DFT results

Within RPBE-D3//r2SCAN+rVV10, SiCl4 adsorbed on diamond(100)-(2×1) with one H on each dimer atom (coverage 0.99 per nm², intact) (remark: not checked against measurements) is found to have an electronic adsorption energy ΔE_ads, exothermic negative of -0.33 eV. Within ωB97M-V//r2SCAN+rVV10, CO/α-cristobalite SiO2(101), surface groups: 2.4 OSiMe3 nm⁻² + 2.4 OH nm⁻² (coverage 0.61 per nm², intact) (remark: not checked against measurements; one of several forms of this termination) is found to have an electronic adsorption energy ΔE_ads, exothermic negative of -0.28 eV. GeH4 adsorbed on TiN(111) with a full monolayer of NH at the next N lattice sites (coverage 1.08 per nm², intact) was studied in vdW-DF2 (remark: not checked against measurements; an idealized termination), where its electronic adsorption energy ΔE_ads, exothermic negative equals -0.22 eV. Within r2SCAN+rVV10, MoOCl4 adsorbed on bare Cu(111) (coverage 1.14 per nm², intact) (remark: this method missed its lab check; at best metastable, as a reacted form is lower in r2SCAN+rVV10) is found to have an electronic adsorption energy ΔE_ads, exothermic negative of -3.01 eV.